With PBEsol, we obtain for HfTiO4 (space group Pmn21) an average volume per atom of 18.6 Å³/atom.

With PBE, we obtain for substitutional Zr on the Nb site (next to 2 As and 4 P) in TaNbAsP (space group Cm) (with 16.7% zirconium and -0.75% equibiaxial strain parallel to (010) in the ordered crystal's frame) a unit-cell parameter a of 11.99 Å, a lattice parameter b of 3.477 Å, a length of lattice vector c of 6.714 Å, a mean dopant-site bond length (CN = 6) of 2.633 Å and a ΔV/V (per-atom volumes) of 0.817 %.

With HSE06@PBE, we obtain for the sodium antimonite (001) surface (space group C2/c) (8.7 Å thin film) an ionization potential of 5.33 eV.

With PBE, we obtain for a (10$\bar{1}$0) slab of ruthenium metal (approximately 7 Å thick, with Ni on the outermost Ru sites) an average nearest-neighbor distance of 2.549 Å, a thickness between the outermost atoms of 4.945 Å and a nearest-neighbour distance from a substitution site to the rest of the slab of 2.524 Å.

With PBEsol, we obtain for substitutional Ni on the Pt site in half-Heusler TiPtGe (1 of 8 replaced) (remark: doubtful: it includes the strain energy of another functional's geometry) an energy of substitution of 0.68 eV.

Calculations on substitutional Zr on the Y site in YScF$_{6}$ (space group Fm$\bar{3}$m) (1 of 4 replaced) with revPBE yield a M$_{tot}$ per cell of 1 Bohr magnetons and a maximum local spin moment of 0.529 Bohr magnetons.

Calculations on InGa$_{3}$S$_{4}$ (space group P3m1) with PBE+D3(BJ) yield a unit-cell parameter a of 3.658 Å and a length of lattice vector c of 15.58 Å.

Calculations on TiMo$_{3}$S$_{8}$ (space group P$\bar{6}$m2) with GFN1-xTB (tight binding) yield a D(E) averaged from about 0.4 eV below to about 0.4 eV above E$_{F}$ of 0.173 states/eV per atom.

Calculations on a (0001) film of Mg3Cd (about 10 Å thick, with Pd for the outermost Cd) with optB86b-vdW yield a theoretical band gap of 0.00 eV.

Calculations on the (010) surface of WPdSi (space group Pnma) (7.3 Å film) with PBE yield a WF of 4.61 eV.

With rev-vdW-DF2, we obtain for In$_{2}$GaB$_{3}$N$_{6}$ (space group P$\bar{6}$) an average volume per atom of 13.3 Å³/atom.

Calculations on substitutional As on the S site in a sheet of W$_{2}$Se$_{3}$S (x_As = 25%) with HSEsol (remark: doubtful) yield a M$_{tot}$ per cell of 1 Bohr magnetons.

Calculations on a neutral As vacancy (site 2 of 4) in GaAl$_{2}$BAs$_{4}$ (space group Pm) (32-atom supercell, elemental reference states) with PBEsol (remark: doubtful: it includes the strain energy of another functional's geometry) yield an E$_{f}$ of 3.21 eV.

With PBEsol, we obtain for the (100) surface of TiO2-II (space group Pbcn) (4.5 Å film) a surface energy of 1.21 J/m^2. When TiO2 (rutile, P42/mnm) is measured, the mean surface energy is 2.2 J/m² (calorimetry).

With PET-MAD-S 1.6 (machine-learned potential), we obtain for ZrWC (space group P3m1) a Voigt–Reuss–Hill shear modulus of 57.67 GPa, a Hill-averaged Young's modulus of 158.4 GPa, an elastic stiffness constant C$_{11}$ of 377.1 GPa, an elastic stiffness constant C$_{12}$ of 107.6 GPa, an elastic stiffness constant C$_{13}$ of 132.7 GPa and an elastic stiffness constant C$_{33}$ of 378.8 GPa.

With revPBE, we obtain for substitutional Zn on the Mg site in perovskite potassium magnesium trifluoride (space group Pm$\bar{3}$m) (1 of 7 replaced) (remark: doubtful: it includes the strain energy of another functional's geometry) an energy of substitution of 3.37 eV.